Simulation summary

The reaction O-H* + HfCp(NMe2)3 → O-Hf(C5H5)(NMe2)2* + HNMe2 (HfCp(NMe2)3 = (cyclopentadienyl)tris(dimethylamido)hafnium) at a full inhibitor layer of pivalic acid (bound by tBuCOOH + OH* → C5H9O2* + H2O; 2.8 per nm²) on amorphous SiO₂ film surface with an areal OH density of 4.1/nm² (1.45 nm² supercell, gas pressure 10 Pa) was studied in transition-state theory on optB88-vdW//r2SCAN+rVV10 (remark: not checked against measurements; a spectator ligand has slipped on or left its metal; one patch of a glass that a learned potential made; the slab has a lower form; with estimated vibrations), where its Arrhenius activation energy for reaction from the adsorbed state (250 °C) equals 1.42 eV, its decadic logarithm of the rate coefficient in s⁻¹ for reaction out of the adsorbed state at 250 °C equals -4.5, its log10(k_−1/s⁻¹) for the reverse step at 250 °C equals 10.0 and its log10 of the reaction probability per surface collision at 250 °C equals -12.5.

The reaction Zr(NMe2)4 → C8H23N4Zr* + H* (by C-H scission; Zr(NMe2)4 = tetrakis(dimethylamido)zirconium) at a full inhibitor layer of acetic acid (bound by AcOH → C2H3O2* + ½ H2; 7.4 per nm²) on clean (110) surface of tungsten (1.48 nm² supercell, gas pressure 10 Pa) was studied in transition-state theory on rev-vdW-DF2//r2SCAN+rVV10 (remark: not checked against measurements; the inhibitors move aside, over an unknown barrier; with estimated vibrations), where its Arrhenius activation energy for reaction from the adsorbed state (250 °C) equals 2.70 eV, its decadic logarithm of the rate coefficient in s⁻¹ for reaction out of the adsorbed state at 250 °C equals -18.1, its log10(k_−1/s⁻¹) for the reverse step at 250 °C equals 1.7 and its log10 of the reaction probability per surface collision at 250 °C equals -33.2.

Within transition-state theory on r2SCAN+rVV10, the reaction Ru(EtCp)2 → C14H17Ru* + H* (by C-H scission; Ru(EtCp)2 = bis(ethylcyclopentadienyl)ruthenium) at a full inhibitor layer of trimethoxy(propyl)silane (bound by Si(nPr)(OMe)3 → SiC6H15O3* + ½ H2; 1.9 per nm²) on clean (0001) surface of ruthenium (1.57 nm² supercell, gas pressure 10 Pa) (remark: not checked against measurements; an unconfirmed saddle; with estimated vibrations) is found to have an Arrhenius activation energy for reaction from the adsorbed state (250 °C) of 1.53 eV, a log10 of the prefactor of the reaction from the adsorbed state in s⁻¹ at 250 °C of 12.8, a decadic logarithm of the rate coefficient in s⁻¹ for reaction out of the adsorbed state at 250 °C of -1.9, a log10(k_−1/s⁻¹) for the reverse step at 250 °C of 2.0 and a log10 of the reaction probability per surface collision at 250 °C of -12.9.

Within transition-state theory on rev-vdW-DF2//r2SCAN+rVV10, the reaction [C6H4N3]* + Mo(CO)6 → [C6H4N3]Mo(CO)5* + CO at a full inhibitor layer of benzotriazole (bound by benzotriazole + NH2* → C6H4N3* + NH3; 3.4 per nm²) on non-crystalline Si₃N₄ with 4.3 surface NH₂ and 4.3 surface NH per square nanometer (1.16 nm² supercell, gas pressure 10 Pa) (remark: not checked against measurements; its edge-sharing tetrahedra may be unusually reactive; one patch of a glass that a learned potential made; other bonds change too; the slab has a lower form; with estimated vibrations) is found to have an Arrhenius activation energy for reaction from the adsorbed state (250 °C) of 1.79 eV, a decadic logarithm of the rate coefficient in s⁻¹ for reaction out of the adsorbed state at 250 °C of -5.0, a log10(k_−1/s⁻¹) for the reverse step at 250 °C of 7.1 and a log10 of the reaction probability per surface collision at 250 °C of -17.7.

Within transition-state theory on ωB97M-V//r2SCAN+rVV10, the reaction [C4H9S]* + HfCp2Cl2 → Cl* + [C4H9S]Hf(C5H5)2Cl (HfCp2Cl2 = dichlorobis(cyclopentadienyl)hafnium) at a full inhibitor layer of butanethiol (bound by BuSH + OH* → C4H9S* + H2O; 3.3 per nm²) on amorphous HfO₂ film surface with an areal OH density of 6.7/nm² (1.19 nm² supercell, gas pressure 10 Pa) (remark: not checked against measurements; an unconfirmed saddle; one patch of a glass that a learned potential made; with estimated vibrations) is found to have an Arrhenius activation energy for reaction from the adsorbed state (250 °C) of 0.69 eV, a decadic logarithm of the rate coefficient in s⁻¹ for reaction out of the adsorbed state at 250 °C of 4.7, a log10(k_−1/s⁻¹) for the reverse step at 250 °C of 10.1 and a log10 of the reaction probability per surface collision at 250 °C of -5.7.

Within transition-state theory on r2SCAN+rVV10, the reaction O-H* + Hf(NMe2)4 → O-Hf(NMe2)3* + HNMe2 (Hf(NMe2)4 = tetrakis(dimethylamido)hafnium) at a full inhibitor layer of acetic acid (bound by AcOH + OH* → C2H3O2* + H2O; 5.4 per nm²) on amorphous Al₂O₃ film surface with an areal OH density of 7.2/nm² (1.11 nm² supercell, gas pressure 10 Pa) (remark: not checked against measurements; one patch of a glass that a learned potential made; the reference layer relaxed to a lower form; the slab has a lower form; with estimated vibrations) is found to have an Arrhenius activation energy for reaction from the adsorbed state (250 °C) of 2.08 eV, a log10 of the prefactor of the reaction from the adsorbed state in s⁻¹ at 250 °C of 13.1, a decadic logarithm of the rate coefficient in s⁻¹ for reaction out of the adsorbed state at 250 °C of -6.9 and a log10 of the reaction probability per surface collision at 250 °C of -20.6.

The reaction Ru(EtCp)2 → C14H17Ru* + H* (by C-H scission; Ru(EtCp)2 = bis(ethylcyclopentadienyl)ruthenium) at a full inhibitor layer of iodoethane (bound by EtI → C2H5* + I*; 2.7 per nm²), less one molecule per cell, on clean (111) surface of copper (1.48 nm² supercell, gas pressure 10 Pa) was studied in transition-state theory on rev-vdW-DF2//r2SCAN+rVV10 (remark: not checked against measurements; an unconfirmed saddle; with estimated vibrations), where its Arrhenius activation energy for reaction from the adsorbed state (250 °C) equals 0.91 eV, its decadic logarithm of the rate coefficient in s⁻¹ for reaction out of the adsorbed state at 250 °C equals 5.1, its log10(k_−1/s⁻¹) for the reverse step at 250 °C equals 6.4 and its log10 of the reaction probability per surface collision at 250 °C equals -5.3.